DFT results

Compound & Theory & Remark & log10(k$_f$/s⁻¹) at 200 °C & log10(k$_f$/s⁻¹) at 300 °C & log10(k$_f$/s⁻¹) at 400 °C & log10 of the site-normalized backward rate constant in s⁻¹ at unit coverages, 300 °C & Base-10 logarithm of the reactive sticking coefficient at 300 °C \\
\hline
*CH$_2$NH → *CH$_2$N + *H over Mo(321) & harmonic transition-state theory on rev-vdW-DF2 & this method missed its lab check on barriers & 5.2 & 6.6 & 7.6 & -2.0 & 0.0 \\